- baddeleyite-type hafnium oxide, lanthanum replacing hafnium, charge +1, spin 1, about C1 symmetry, nucleus: Hf with 7 O at 2.00 to 2.31 Å, 2.11 Å from the atom with the most spin: PBEsol on HSE06 geometries (remark: a lower, rearranged state exists; the isotropic part lacks core polarization) isotropic hyperfine coupling constant of ¹⁷⁷Hf -7.70 MHz, axial hyperfine constant b of hafnium-177 with A∥ = a + 2b -0.51 MHz